zircon-type hafnium orthosilicate, Hf-site Fe (Fe(Hf)), charge 0, spin 3, about C1 symmetry, nucleus: O with 1 Si at 1.67 Å and 1 Hf at 2.14 Å, 2.8 Å from the atom with the most spin by hybrid DFT (HSE06) (remark: the ground state is unsure) → ¹⁷O hyperfine coupling (Axx + Ayy + Azz)/3 -8.38 MHz, anisotropic part b of the ¹⁷O hyperfine interaction (A∥ = a_iso + 2b) -19.0 MHz, ¹⁷O quadrupole coupling constant -12.1 MHz, ηQ 0.67, N↑ − N↓ in the atom's Voronoi cell 0.716 electrons, s-projected spin magnetization within the atom's PAW sphere 0.011 electrons
atomic oxygen occupying a subsurface interstice of the stepped Ru(10-15) facet, least strongly bound atom of the O adlayer (14.8 nm⁻², 15 per cell), lowest-energy site at a depth of 2.15 to 4.3 Å, other adatoms remaining on the surface by rev-vdW-DF2 → O vibrational frequency (lowest of three modes, frozen lattice) 592 1/cm, ν_mid(O) (middle of 3 modes, fixed host) 609 1/cm, wavenumber ν̃ of the highest of three localised oxygen vibrations in a static lattice 748 1/cm
the gas-phase protolysis MoBr4 + CH3OH → Mo(CH3O)Br3 + HBr by ωB97X-D3(BJ) → entropy change from separated reactants to the triplet-path TS at 298 K and 1 bar -155.2 J/(mol K), zero-point vibrational energy (ZPVE) contribution to the enthalpy of activation from the isolated reactants on the triplet surface -10.4 kJ/mol
4H-SiC(0001) passivated by one OH per top Si atom, reaction O-H* + ZnEt2 → O-ZnEt* + C2H6 (first ligand exchange), 0.98 nm² surface cell by rev-vdW-DF2//r2SCAN+rVV10 (remark: not checked against measurements; on the hexagonally stacked one of this polytype's two terraces) → adsorption energy E_ads of the reactant (negative = exothermic) -0.42 eV, reaction energy with reactants and products at infinite separation -1.56 eV, pre-desorption reaction energy E_rxn (vs. separated reactants) -1.79 eV, energy required to desorb the gaseous product 0.23 eV